Simulation summary

The Ti$_{Hf}$-Zr$_{Hf}$ associate in orthorhombic HfO$_2$ (Pca2$_1$, no. 29) was studied in PBE0 (remark: the host may rearrange around Ti_Hf(+2)), where its pairing energy (positive = bound) for Ti$_{Hf}$ (q = +2) + Zr$_{Hf}$ (q = 0) -> (Ti$_{Hf}$-Zr$_{Hf}$) (q = +2) equals 0.00 eV.

Within HSE06 hybrid DFT, tetragonal CuFe$_2$InSe$_4$(1 1 0) (I-42m, no. 121) (CuInSe$_2$ termination above Se, from the bulk band edges) is found to have an electron affinity of 4.01 eV.